{"formula": "aqueous [Ag(C2H7NO)2]⁺", "case": "distorted T-shaped, singlet, ligand bound by 1 alcohol OH and 2 amine N, protonated at alcohol O and coordinated alcohol O; ligand, in any protonation state: ethanolamine", "xc": "ωB97M-V/SMD//B3LYP-D4 with no outer waters", "ligand amine N–Ag Wiberg bond order": 0.28}